Simulation summary

| Compound | System | Method | Remark | ⁷¹Ga quadrupolar coupling constant C_Q [MHz] |
|---|---|---|---|---|
| a-InGaZnO₄ | Ga atom (bonded to 5 O at 1.89 to 2.07 Å), defect-free, melt-quenched sample 1 | r2SCAN with semicore states | such values missed their lab check; a learned potential made the glass | -22.8 |